According to r2SCAN+U, Ra2YCu2CoO7 in Pmmm has a Co–O nearest-neighbor distance of 1.79 angstrom, a Cu–O nearest-neighbor distance of 1.95 angstrom, an Y–O nearest-neighbor distance of 2.40 angstrom and a Ra–O nearest-neighbor distance of 2.79 angstrom.
At the r2SCAN+rVV10 level, Ba2BeZrS5 in Cmc21 shows a Be–S nearest-neighbor distance of 2.04 angstrom, a Zr–S nearest-neighbor distance of 2.49 angstrom and a Ba–S nearest-neighbor distance of 3.01 angstrom.
According to r2SCAN, Ni2RuCu in P4/mmm has a Ni–Cu nearest-neighbor distance of 2.50 angstrom and a Ni–Ru nearest-neighbor distance of 2.55 angstrom.
At the r2SCAN level, Y4Ga12Al in Im-3m shows a Ga–Al nearest-neighbor distance of 2.68 angstrom, a distance between nearest gallium atoms of 2.72 angstrom and an Y–Ga nearest-neighbor distance of 3.06 angstrom.
According to r2SCAN, Nb3Mn8Ir in P3m1 has a distance between nearest manganese atoms of 2.41 angstrom, a Nb–Ir nearest-neighbor distance of 2.85 angstrom, a Nb–Mn nearest-neighbor distance of 2.85 angstrom and a distance between nearest niobium atoms of 2.86 angstrom.
According to r2SCAN, KLuP2O7 in P21/c has a P–O nearest-neighbor distance of 1.50 angstrom, a Lu–O nearest-neighbor distance of 2.15 angstrom and a K–O nearest-neighbor distance of 2.76 angstrom.
According to r2SCAN, Sr3Pd4In4 in Immm has a Pd–In nearest-neighbor distance of 2.75 angstrom and a Sr–Pd nearest-neighbor distance of 3.23 angstrom.
At the r2SCAN level, Ba4Pt2Ag5 in P2/m shows a distance between nearest platinum atoms of 2.69 angstrom, a distance between nearest silver atoms of 2.77 angstrom, a Pt–Ag nearest-neighbor distance of 2.77 angstrom and a Ba–Pt nearest-neighbor distance of 3.25 angstrom.
At the r2SCAN+U level, Li2SrUCl8 in Cmmm shows a Li–Cl nearest-neighbor distance of 2.37 angstrom, a U–Cl nearest-neighbor distance of 2.56 angstrom and a Sr–Cl nearest-neighbor distance of 2.83 angstrom.
At the r2SCAN level, Ca2AgGa6Sn in P-4m2 shows a distance between nearest gallium atoms of 2.44 angstrom, an Ag–Ga nearest-neighbor distance of 2.72 angstrom, a Ga–Sn nearest-neighbor distance of 2.72 angstrom and a Ca–Ga nearest-neighbor distance of 3.30 angstrom.
At the r2SCAN level, Ca2Au9Zn2Sn in C222 shows an Au–Zn nearest-neighbor distance of 2.69 angstrom, a Zn–Sn nearest-neighbor distance of 2.69 angstrom, a distance between nearest gold atoms of 2.78 angstrom and a Ca–Au nearest-neighbor distance of 2.99 angstrom.
According to r2SCAN+rVV10, La5GaTe4 in I4/m has a La–Ga nearest-neighbor distance of 3.07 angstrom and a La–Te nearest-neighbor distance of 3.22 angstrom.
According to r2SCAN, RhPt4Zn5 in P4/mmm has a Rh–Zn nearest-neighbor distance of 2.59 angstrom and a Pt–Zn nearest-neighbor distance of 2.62 angstrom.
According to r2SCAN, Sr2Cu2In in Cmmm has a distance between nearest copper atoms of 2.48 angstrom, a Cu–In nearest-neighbor distance of 3.02 angstrom and a Sr–Cu nearest-neighbor distance of 3.17 angstrom.
At the r2SCAN+rVV10 level, Tl2WBr8 in C2/m shows a W–Br nearest-neighbor distance of 2.45 angstrom and a Tl–Br nearest-neighbor distance of 2.96 angstrom.
At the r2SCAN level, WCo7 in Fm-3m shows a distance between nearest cobalt atoms of 2.51 angstrom and a W–Co nearest-neighbor distance of 2.51 angstrom.